Calculated properties

Crystal; Case; Method; Remark; Transition-state energy relative to the separated reactants [eV]; Barrier height measured from the adsorbed state [eV]
amorphous SiO2 with 4.1 OH per nm²; "reaction O-[C4H12NSi]* + Hf(MeCp)2Me2 → O-Hf(MeCp)2Me* + [C4H12NSi]Me (Hf(MeCp)2Me2 = dimethylbis(methylcyclopentadienyl)hafnium) at a full inhibitor layer of bis(dimethylamino)dimethylsilane (bound by SiMe2(NMe2)2 + H* → SiC4H12N* + C2H7N; 2.1 per nm²), less one molecule per cell,, 1.45 nm² cell"; optB88-vdW//r2SCAN+rVV10; "not checked against measurements; a higher saddle may lie on the way; from a constrained structure, not a true saddle; one patch of a glass that a learned potential made; the reference layer relaxed to a lower form; the slab has a lower form; the true top may be higher"; 1.65; 2.88